Computed values

compound	symmetry	system	functional	remark	surface energy [J/m²]
Zr4PtZn	C2/m	(100) surface, 21.7 Å film	PET-OMAD-S (machine-learned potential)	-	2.03
AuCa₂Mg	No. 123	(110) surface plane, thickness t = 7.6 Å	r2SCAN+SOC	-	0.66
Nb2RhCo	P4/mmm	(110) surface, 7.9 Å film	r²SCAN	-	2.51
CaCu₂Mg₅	No. 71	(010) surface plane, thickness t = 12.3 Å	LDA	-	0.86
GaNbO₄	No. 109	(110) surface plane, thickness t = 9.3 Å	HSE06	-	0.79
Ru₂WZn	No. 123	(110) surface plane, thickness t = 8.6 Å	MACE-MPA-0 (machine-learned potential)	-	2.23
CaGa₃Rh	No. 107	(100) surface plane, thickness t = 12.6 Å	LDA	doubtful: it includes the strain energy of another functional's geometry	1.21
AsCa₂CdSb	No. 36	(100) surface plane, thickness t = 4.4 Å	PBEsol	-	0.74